Computed values

Ru(C6H6) adsorbed on Ru(10-15) by rev-vdW-DF2 → shortest Ru_ads–Ru_surf distance 2.46 Å, shortest C-Ru distance (adsorbate C, surface Ru) 2.24 Å, longest Ru-C bond length in the adsorbate 2.26 Å, largest C-C bond length inside the adsorbate 1.46 Å